Gd₃FeAl₅ (P-3m1, no. 164)
functional: DFT (r2SCAN)
maximum magnetic moment on an individual atom: 7.38 μ_B
saturation magnetic polarisation Js: 1.31 T
Fermi-level spin polarization magnitude: 24 %
ferromagnetic stabilization energy relative to the lowest competing magnetic order: -44 meV per magnetic atom

Cu₃(OH)₂F₄ (P2₁/c, no. 14)
functional: DFT (r2SCAN)
maximum magnetic moment on an individual atom: 0.71 μ_B
saturation magnetic polarisation Js: 0.00 T
ferromagnetic stabilization energy relative to the lowest competing magnetic order: -21 meV per magnetic atom